formula  symmetry  system  method  density of electronic states g(E) within roughly 0.4 eV on either side of the Fermi level [states/eV per atom]
Al5 Au5 Sr2  Pmmm  Ag-on-Au substitution (next to 6 Al), 1 out of 10  DFT (PBEsol)  0.374